First-principles data

## Mo2SSe3, 2D sheet
HSE06@PBE results
remark: doubtful
ionization potential: 5.7 eV

## WMoS4, 2D sheet
DFT (r2SCAN) results
ionization potential: 6.0 eV

## InGaSSe, 2D sheet, +4.8% uniaxial strain in its plane, at right angles to a shortest lattice vector, other dimensions held
DFT (r2SCAN) results
remark: doubtful
ionization potential: 6.3 eV

## MoSe2, sheet, on the lattice of MoS2
HSE06@PBE results
ionization potential: 5.3 eV

## Sb2S3, 2D sheet
hybrid DFT (HSE06) results
ionization potential: 6.1 eV

## HfSn3S8, 2D sheet
HSE06@PBE results
ionization potential: 7.2 eV

## SnO2, sheet
optB88-vdW results
ionization potential: 8.9 eV

## PtSe2, 2D sheet
DFT-PBEsol results
ionization potential: 5.7 eV

## TaIrTe4, 2D sheet
DFT-PBEsol results
remark: doubtful: the k-points may have missed a band edge, or a crossing of bands
ionization potential: 4.3 eV

## MgI2, sheet, +1.6% uniaxial strain in its plane, at right angles to a shortest lattice vector
HSE06@PBE results
ionization potential: 6.9 eV

## BiInSTe2, 2D sheet
PW91 results
remark: doubtful
ionization potential: 5.1 eV

## SnS, sheet
DFT (LDA) results
ionization potential: 4.6 eV

## WMoSe4, sheet, +2% biaxial strain in its plane
PW91 results
ionization potential: 5.4 eV

## SnGeSb4Te8, sheet, +2% biaxial strain in its plane
hybrid DFT (HSE06) results
ionization potential: 5.0 eV

## W2S3Se, 2D sheet
hybrid DFT (HSE06) results
remark: doubtful
ionization potential: 5.7 eV

## Sc2Ge2Se5, 2D sheet, +1% biaxial strain in its plane
DFT (LDA) results
ionization potential: 6.0 eV

## SnPtSe4, 2D sheet, on the lattice of SnPtS4
HSEsol results
ionization potential: 5.7 eV

## GeSb2Te4, 2D sheet, +4% uniaxial strain along a shortest lattice vector, other dimensions held
rSCAN results
remark: doubtful
ionization potential: 4.9 eV

## MnFeP2S6, 2D sheet
DFT-PBE results
ionization potential: 5.2 eV

## ScGe2SbS5, 2D sheet, +2% uniaxial strain along a shortest lattice vector, other dimensions held
hybrid DFT (HSE06) results
remark: doubtful
ionization potential: 6.9 eV

## GeSb2Se2Te2, 2D sheet, +0.75% uniaxial strain along a shortest lattice vector
hybrid DFT (HSE06) results
remark: doubtful: the step to a band edge, which was taken from another method's bands, may not hold here
ionization potential: 5.8 eV

## HfSSe, 2D sheet
DFT-PBE results
ionization potential: 5.7 eV

## InGaTe2, 2D sheet
HSE03 results
remark: doubtful
ionization potential: 5.6 eV

## BaGeO2, sheet
WC results
ionization potential: 2.9 eV